InZnAgSe₃ (Cm), bromine substitutional on selenium / a hydrogen-like model (on r²SCAN+rVV10's band mass) (remark: a hydrogen-like estimate) / ionisation energy of the defect's deepest level with respect to the closer band edge 0.01 eV / donor transition level of the dopant below the conduction-band minimum 0.01 eV
Zr₂Sm₂O₅SeS (C2/m), nitrogen substitutional on oxygen / r²SCAN, against HSE06's band edges (remark: 4f levels left out) / ionisation energy of the defect's deepest level with respect to the closer band edge 0.35 eV / acceptor transition level of the dopant relative to the valence-band maximum 0.35 eV
CaLiAs (P4/nmm), hydrogen interstitial / r²SCAN+rVV10, against HSE06's band edges / ionisation energy of the defect's deepest level with respect to the closer band edge 0.37 eV / donor level below the CBM 1.32 eV / energy of the defect's acceptor level (E_VBM = 0) 0.37 eV / formation energy of H_i⁺ at the VBM 1.03 eV
CdCu₂SiTeSe₃ (Cm), aluminum substitutional on silicon / a hydrogen-like model (on r²SCAN's band mass) (remark: a hydrogen-like estimate) / ionisation energy of the defect's deepest level with respect to the closer band edge 0.06 eV / acceptor transition level of the dopant relative to the valence-band maximum 0.06 eV
B₂CS (I-42d), beryllium substitutional on boron / a hydrogen-like model (on r²SCAN's band mass) (remark: a hydrogen-like estimate) / ionisation energy of the defect's deepest level with respect to the closer band edge 0.07 eV / energy of the defect's acceptor level (E_VBM = 0) 0.07 eV
Be₂HgTe₃ (Cc), hydrogen interstitial / r²SCAN+rVV10, against HSE06's band edges / ionisation energy of the defect's deepest level with respect to the closer band edge 0.73 eV / donor level below the CBM 1.39 eV / energy of the defect's acceptor level (E_VBM = 0) 0.73 eV / formation energy of H_i⁺ at the VBM 1.25 eV
GaAgSeS (Cc), phosphorus substitutional on sulfur / r²SCAN, against HSE06's band edges / ionisation energy of the defect's deepest level with respect to the closer band edge 0.85 eV / energy of the defect's acceptor level (E_VBM = 0) 0.85 eV / classical capture barrier 1.06 eV / photon energy at the acceptor emission maximum 0.80 eV
As4S3 (Pnma), P on S's site / r²SCAN+rVV10, against HSE06's band edges (remark: relaxed again to a volume 9% larger than its try's) / ionisation energy of the defect's deepest level with respect to the closer band edge 1.35 eV / donor level below the CBM 2.30 eV / acceptor transition level of the dopant relative to the valence-band maximum 1.36 eV